BiAs (space group C2/m), (100) surface, 7.2 Å film by PBE → work function 4.3 eV
Hf2SSe2Te (space group Cm), sheet, 1 layer by PBE+D3(BJ) → cleavage energy 0.4 J/m²
In<sub>2</sub>Ga<sub>2</sub>AlAs<sub>4</sub>P (space group Cm) by HSE06@PBE → calculated band gap 1.2 eV
NbWTe3S, two-dimensional (2D) nanosheet by PBE (remark: doubtful: it includes the strain energy of another functional's geometry) → energy of mixing from NbWS4 and NbWTe4 as such sheets 27.26 meV/atom
(100)-oriented ordered Ge<sub>0.5</sub>Si<sub>0.5</sub>O<sub>2</sub> surface (space group Pmn2<sub>1</sub>), 8.4 Å slab by LDA (remark: doubtful: it includes the strain energy of another functional's geometry) → surface energy 2.7 J/m²
Al5GaN6 (space group P31m), (10-10) surface, 14.1 Å film by HSE06@PBE → calculated band gap 4.2 eV
(100)-oriented ordered Hf<sub>0.5</sub>Ti<sub>0.5</sub>O<sub>2</sub> surface (space group I-4m2), 3.9 Å slab by r2SCAN → mean distance to the nearest neighbour 1.894 Å, distance between the film's outermost nuclei 3.259 Å, shortest distance between two atoms 1.786 Å
(10-10)-oriented CoAl surface (space group R-3m), 4.6 Å slab by PBEsol → surface energy 1.8 J/m²
MgCdZn<sub>2</sub>O<sub>4</sub> (space group P3m1) by MACE-MPA-0 (machine-learned potential) → elastic constant C44 26.57 GPa
Al<sub>3</sub>BN<sub>4</sub>, two-dimensional (2D) nanosheet by LDA → highest zone-centre vibration of the computed cell 1060 cm⁻¹
LiSr<sub>3</sub>CaGaAs<sub>4</sub> (space group Cm) by HSE06@PBE → calculated band gap 0.7 eV
PtPdSi<sub>2</sub> (space group Pmn2<sub>1</sub>) by PBE (remark: doubtful: it includes the strain energy of another functional's geometry) → energy of formation -0.6 eV per atom